When the reaction MoO2Cl2 → MoO2Cl* + Cl* at a full inhibitor layer of hexanethiol (bound by HexSH → C6H13* + S* + ½ H2; 2.6 per nm²) on bare Mo(110) slab (1.54 nm² surface unit cell) is calculated with optB88-vdW//r2SCAN+rVV10 (remark: not checked against measurements; the inhibitors move aside, over an unknown barrier), the reaction energy (from the separated reactants to the adsorbed products) is -2.36 eV.
When N2H4* → 2 NH2* on Ru(0001) is calculated with rev-vdW-DF2 (remark: not checked against measurements), the reaction energy (each species adsorbed separately) is -1.65 eV.
We ran rev-vdW-DF2//r2SCAN+rVV10 on the reaction RuO4 → RuO3* + O* at a full inhibitor layer of HCOOH (bound by HCOOH → CHO2* + ½ H2; 6.7 per nm²), less one molecule per cell, on bare Cu(111) slab (1.48 nm² surface unit cell) (remark: not checked against measurements; the inhibitors move aside, over an unknown barrier) and found that its reaction energy (from the separated reactants to the adsorbed products) is -1.74 eV.
When the dissociation of adsorbed CN into C and N adatoms on Rh(111) at an initial N coverage of 6.0 nm⁻² (1.01 nm² surface supercell) is calculated with rev-vdW-DF2 (remark: not checked against measurements; the layer rearranges into a lower form than its reference; the layer has a lower arrangement that the search missed), the reaction energy (each species adsorbed separately) is 0.62 eV.
We ran rev-vdW-DF2 on the reaction BH* → B* + H* on Ir(111) (remark: not checked against measurements) and found that its reaction energy (each species adsorbed separately) is 0.23 eV.
When the reaction O-H* + Hf(NEtMe)4 → O-Hf(NEtMe)3* + HNEtMe (Hf(NEtMe)4 = tetrakis(ethylmethylamido)hafnium) at a full inhibitor layer of trimethoxy(propyl)silane (bound by Si(nPr)(OMe)3 + H* → SiC5H13O2* + CH4O; 2.8 per nm²), less one molecule per cell, on a-SiO2 with a surface OH coverage of 4.1 per nm² (1.45 nm² surface unit cell) is calculated with r2SCAN+rVV10 (remark: not checked against measurements; one patch of a glass that a learned potential made; the slab has a lower form), the reaction energy (from the separated reactants to the adsorbed products) is -1.54 eV and the reaction energy (from the separated reactants to the separated products) is -0.74 eV.
When the reaction TaH2(Cp)* → TaH2* + (Cp)* on N-terminated ε-TaN(10-11) is calculated with optB88-vdW//rev-vdW-DF2 (remark: this method puts whole depositions too far uphill), the reaction energy (each species adsorbed separately) is 1.08 eV.
When the surface reaction Al(CH3)3Cl_ads → Al(CH3)2Cl_ads + CH3_ads over W(110) is calculated with RPBE//rev-vdW-DF2 (remark: this method puts whole depositions too far uphill; a bond is so stretched that an adsorbate may be little more than its pieces), the reaction energy (each species adsorbed separately) is -0.40 eV.